First-principles data

formula & space group & functional & relative energy vs. the Pc polymorph [meV/atom] \\
\hline
ZrHfO$_{4}$ & I4$_{1}$/a, #88 & rev-vdW-DF2 & 16.95 \\